{"compound": "ZrSn3S7Se", "space_group": "P3m1", "method": "vdW-DF3-opt1", "calculated band gap [eV]": 0.53}
{"compound": "trigonal At8 Cd1 Zn3", "space_group": "P-3m1", "method": "PET-MAD-S 1.6+D3(BJ) (machine-learned potential)", "shear modulus (VRH average) [GPa]": 10.25, "E_VRH [GPa]": 26.74, "elastic stiffness constant C11 [GPa]": 46.11, "elastic stiffness constant C12 [GPa]": 22.12, "elastic stiffness constant C13 [GPa]": 10.92, "elastic stiffness constant C33 [GPa]": 31.94}
{"compound": "tetragonal Ba2 Co1 Cu2 O2 Se2", "space_group": "I4/mmm", "method": "GGA-PBEsol", "magnetic moment per atom [μ_B/atom]": 0.23}
{"compound": "orthorhombic Fe1 In2", "space_group": "Fmmm", "method": "GGA-PBEsol", "remark": "not the ground state", "electronic DOS in a window of about ±0.4 eV centered on the Fermi energy [states/eV per atom]": 0.719, "shear modulus (VRH average) [GPa]": 28.42, "E_VRH [GPa]": 75.22, "max. Γ phonon freq. (computed cell) [cm⁻¹]": 232.4, "largest local spin magnetic moment μ_spin [Bohr magnetons]": 1.916, "Poisson's ratio (Hill)": 0.323}